Simulation summary

- C3H3IN2O3 (space group P21/m, monoclinic): rVV10 formation energy from the elements -0.1 eV per atom
- Rb2NaBi (space group P63/mmc, hexagonal): DFT-PBEsol formation energy from the elements -0.4 eV per atom